## Zr2TiGeO8 (Cm, monoclinic), under biaxial strain of +3% in the (100) plane, other dimensions fixed
TPSS results
m_e*: 1.38 mₑ

## SnBi4Te7 (tin bismuth telluride) (P-3m1, trigonal), (0001) in-plane biaxial strain of +1.2%
vdW-DF-C09 results
remark: doubtful: the gap is so narrow that the bands may be inverted
m_e*: 0.11 mₑ

## BaSi6N8 (Imm2, orthorhombic), under biaxial strain of +1% in the (100) plane, other dimensions fixed
r2SCAN results
m_e*: 1.04 mₑ

## CdZnGe4O10 (Amm2, orthorhombic), (001) in-plane biaxial strain of -0.8%
PBEsol results
m_e*: 0.21 mₑ